free-standing (001) slab of polar orthorhombic (Pca21) ZrO2 with 6 cation layers, polarization axis c, 1×2 in-plane supercell with 2 H⁺ bound to the negatively poled face and 2 OH⁻ to the positively poled face, 1 Ti replacing Zr per 53 Å² in the latter's outermost cation layer by r2SCAN+rVV10 (remark: this method missed its lab check) => Ti segregation energy relative to the film centre (negative if favourable) -0.950 eV per Ti